r²SCAN predicts that CuZnOS in P3m1, No. 156 has a density of states within about 0.2 eV of the Fermi energy of 0.416 states/eV per atom and a mean carrier speed at the Fermi energy of 3.620 10⁵ m/s.